[PBEsol] KRb5Ag2Br4 in C2/m, #12, -2.25% [100] uniaxial strain, lateral dimensions fixed (remark: doubtful): hole effective mass m_h* harmonically averaged over directions = 1.420 m_0
[rVV10] FeNb2S6 in Cm, #8, [010] axis strained uniaxially by -0.8% (remark: doubtful: two programs disagree under rVV10): hole effective mass m_h* harmonically averaged over directions = 2.583 m_0
[r2SCAN] BaAl2HfO6 in R-3, #148 (remark: doubtful): hole effective mass m_h* harmonically averaged over directions = 2.219 m_0
[r2SCAN] BaMg3O4 in Cmmm: hole effective mass m_h* harmonically averaged over directions = 1.056 m_0
[PBEsol] K4TaNb3N8 in P-4, #81: hole effective mass m_h* harmonically averaged over directions = 0.962 m_0, median ħω of optical transitions = 4.664 eV
[rVV10] C14H8Hg2I4S6 in P-1, #2, (001) biaxial strain, ε = +0.75% (remark: doubtful): hole effective mass m_h* harmonically averaged over directions = 1.632 m_0
[PBEsol] Ba2HfZrF12 in C222, #21 (remark: doubtful): hole effective mass m_h* harmonically averaged over directions = 1.784 m_0
[r2SCAN+D3(BJ)] ZrPt3S8 in P-3m1, #164: hole effective mass m_h* harmonically averaged over directions = 1.496 m_0